Calculated properties

| Crystal | Symmetry | Method | Remark | Formation energy [eV/atom] |
|---|---|---|---|---|
| Ra$_2$SrCd$_6$As$_6$ | P$\bar{3}$1m | HSE06 | - | -0.71 |
| ScInSi2O7 | C2 | LDA | doubtful: it includes the strain energy of another functional's geometry | -3.08 |
| ordered Ga$_2$GeSe$_{0.5}$S$_{0.5}$ | I$\bar{4}$ | SevenNet-0 (machine-learned potential) | - | -0.30 |
| Mo$_2$HfTaC$_2$N$_2$ | C2/m | HSE06 | doubtful: it includes the strain energy of another functional's geometry | -0.56 |